- single adsorbed manganese atom on (111)-oriented iridium strained 3% in biaxial tension: r2SCAN+rVV10 shortest adatom–Ir bond length at the global-minimum site 2.52 Å, Δz from the clean surface's topmost atom, at the most stable binding site 1.87 Å, Bader charge at the lowest-energy site 0.81 e, magnitude of the adatom's Hirshfeld magnetic moment (spin only) at the lowest-energy site 4.40 Bohr magnetons, hcp versus fcc hollow energy difference, hcp minus fcc -0.115 eV